DFT results

Within mBJ, ZnScTlSSe₃ (P1, #1) is found to have a mh* (harmonic average over directions) of 0.826 mₑ.

Within PET-MAD-S 1.6 (machine-learned potential), Mg₂YZn₃ (P4/mmm, #123) is found to have a mean atomic volume of 19.1 Å^3/atom.

Within DFT-r2SCAN, Li₂GaAlO₄ (I-4, #82) is found to have a mean atomic volume of 10.4 Å^3/atom.

MgCdSe₂ (P4/mmm, #123) was studied in WC, where its E_f equals -0.93 eV/atom.